First-principles data

RPBE run on diffusion of the pair of substitutional Mn and a vacancy on Ni sites along the Σ5 (310)[001] symmetric tilt grain boundary in CsCl-type NiAl (remark: not checked against measurements) finished: point-defect segregation energy from bulk NiAl (negative if exothermic) = -0.76 eV